Compound	Space group	Method	Result
InBi2Se4Cl	C2/m	r2SCAN+rVV10 shifted to the HSE06 gap	refractive index at long wavelengths 3.29; electronic permittivity 10.8; refractive index at 589 nm 3.99; birefringence at long wavelengths 0.219; birefringence at 589 nm 0.273; onset of direct absorption at 1 per μm 2.05 eV
VRb2Se3	C2/m	HSE06	sizes of the largest moments within atomic spheres (V) 0.78 μB